DFT results

| Formula | Symmetry | Method | Remark | Computed G0W0 band gap without excitonic effects [eV] |
|---|---|---|---|---|
| K2HfS3 | Fddd | G₀W₀@r2SCAN, before the exciton | - | 3.69 |
| Cs3LiCl4 | Amm2 | G₀W₀@r2SCAN, before the exciton | - | 7.98 |
| YIn3Cl6 | P21/c | G₀W₀@r2SCAN, before the exciton | - | 4.57 |
| RbAlCl4 | Pnma | G₀W₀@r2SCAN, before the exciton | - | 8.85 |
| dolomite-type MgCd(CO3)2 | R-3 | G₀W₀@r2SCAN, before the exciton | - | 6.92 |
| Ca2WPN5 | Cc | G₀W₀@r2SCAN, before the exciton | - | 3.84 |
| RbBrO3 (rubidium bromate) | R3m | G₀W₀@r2SCAN, before the exciton | - | 6.77 |
| LiHS | Ama2 | G₀W₀@r2SCAN, before the exciton | - | 6.28 |
| ZrNBr (zirconium nitride bromide) | R-3m | G₀W₀@r2SCAN, before the exciton | - | 2.58 |
| CsHBr2 | I4/mcm | G₀W₀@r2SCAN, before the exciton | - | 7.36 |
| LuN | Fm-3m | G₀W₀@r2SCAN, before the exciton | - | 0.79 |
| RuSi4P4 | P1 | G₀W₀@r2SCAN, before the exciton | - | 1.97 |
| beta-strontium cyanamide | - | G₀W₀@r2SCAN, before the exciton | - | 5.51 |
| Li3PS4 | I-42m | G₀W₀@r2SCAN, before the exciton | - | 5.06 |
| Rb2Sn(CO3)2 | R-3m | G₀W₀@r2SCAN, before the exciton | - | 5.09 |
| KSiBO4 | P63 | G₀W₀@r2SCAN, before the exciton | - | 8.70 |
| Rb2O2 | Immm | G₀W₀@r2SCAN, before the exciton | - | 4.55 |
| K2ZnS2 | Ibam | G₀W₀@r2SCAN, before the exciton | - | 4.65 |
| Rb2CaH4 | I4/mmm | G₀W₀@r2SCAN, before the exciton | - | 6.15 |
| ν-DyBO3 | P-1 | G₀W₀@r2SCAN, before the exciton | 4f levels left out | 8.27 |
| ThTiO4 | I41/amd | G₀W₀@r2SCAN, before the exciton | - | 6.13 |
| Ca3TeO6 | P21/c | G₀W₀@r2SCAN, before the exciton | - | 6.30 |
| low quartz (silicon dioxide) | - | G₀W₀@r2SCAN, before the exciton | - | 9.75 |
| Na2O2 | Immm | G₀W₀@r2SCAN, before the exciton | - | 5.93 |